1. ZrNiAl in P-62m, (10-10) surface, 11.8 Å film: GGA-PBEsol average distance from each atom to its closest neighbor 2.527 Å, film thickness (nucleus to nucleus) 10.43 Å, separation of the closest pair of atoms 2.423 Å
2. NbSi$_4$W in Cmmm, (100) surface, 9.1 Å film: r²SCAN average distance from each atom to its closest neighbor 2.577 Å, film thickness (nucleus to nucleus) 7.020 Å, separation of the closest pair of atoms 2.497 Å
3. NbS$_4$Se$_4$W$_3$ in R3m, two-dimensional (2D) nanosheet, 2 layers: PBE+D3(BJ) average distance from each atom to its closest neighbor 2.459 Å, thickness excluding van der Waals radii 9.330 Å, avg. interlayer spacing 6.072 Å
4. AuCuSn, (001) thin film, about 13 Å thick ({001} on the underlying tetragonal axes), with In for the outermost Sn: GGA-PBEsol average distance from each atom to its closest neighbor 2.684 Å, thickness excluding van der Waals radii 10.28 Å, nearest-neighbor distance between a substituted site and the rest of the film 2.816 Å
5. Sc2VN3 in P-3m1, (10-10) surface, 7.9 Å film: LDA average distance from each atom to its closest neighbor 2.011 Å, film thickness (nucleus to nucleus) 6.759 Å, separation of the closest pair of atoms 1.830 Å
6. MoSi2-type AlAu$_2$, (001) surface, 13.1 Å film: GGA-PBEsol average distance from each atom to its closest neighbor 2.717 Å, film thickness (nucleus to nucleus) 11.54 Å, separation of the closest pair of atoms 2.676 Å
7. BiSbTe$_3$ in R-3m, two-dimensional (2D) nanosheet, 2 layers: PBE+D3(BJ) average distance from each atom to its closest neighbor 3.056 Å, thickness excluding van der Waals radii 17.53 Å, avg. interlayer spacing 9.986 Å
8. Cu$_3$Ni in R-3m, (11-20) surface, 3.7 Å film: LDA average distance from each atom to its closest neighbor 2.360 Å, film thickness (nucleus to nucleus) 2.377 Å, separation of the closest pair of atoms 2.208 Å
9. SnTe$_5$, two-dimensional (2D) nanosheet: GGA-PBE average distance from each atom to its closest neighbor 2.955 Å, thickness excluding van der Waals radii 9.850 Å, lattice parameter a 4.208 Å, length of lattice vector b 12.33 Å, mean interatomic distance between tin and its 8 nearest neighbouring atoms 3.473 Å
10. AsGaInSb in Pmm2, (100) surface, 6.6 Å film: GGA-PBE average distance from each atom to its closest neighbor 2.645 Å, film thickness (nucleus to nucleus) 5.236 Å, separation of the closest pair of atoms 2.506 Å
11. C$_2$GeSi$_2$Sn in P3m1, (11-20) surface, 3.5 Å film: r²SCAN average distance from each atom to its closest neighbor 1.926 Å, film thickness (nucleus to nucleus) 2.856 Å, separation of the closest pair of atoms 1.762 Å
12. LaSO in Cmce, (110) surface, 10.7 Å film: r²SCAN average distance from each atom to its closest neighbor 2.220 Å, film thickness (nucleus to nucleus) 9.955 Å, separation of the closest pair of atoms 2.097 Å
13. FeCoSi4 in R-3m, (11-20) surface, 5.6 Å film: GGA-PBEsol (remark: doubtful) average distance from each atom to its closest neighbor 2.271 Å, film thickness (nucleus to nucleus) 3.901 Å, separation of the closest pair of atoms 2.241 Å
14. Cl$_5$Li$_2$Lu in I4/m, (100) surface, 8.1 Å film: LDA average distance from each atom to its closest neighbor 2.328 Å, film thickness (nucleus to nucleus) 7.843 Å, separation of the closest pair of atoms 2.144 Å
15. Ga$_2$InP$_3$ in Imm2, (010) surface, 17.7 Å film: GGA-PBEsol average distance from each atom to its closest neighbor 2.372 Å, film thickness (nucleus to nucleus) 16.41 Å, separation of the closest pair of atoms 2.323 Å
16. B2 AuMg in Pm-3m, (110) surface, 18.7 Å film: GGA-PBE average distance from each atom to its closest neighbor 2.839 Å, film thickness (nucleus to nucleus) 16.36 Å, separation of the closest pair of atoms 2.788 Å